{"formula": "strontium silver telluride SrAg₂Te₂", "sg": "No. 164", "xc": "LDA", "hole eff. mass (directional harmonic avg.) [m₀]": 0.173}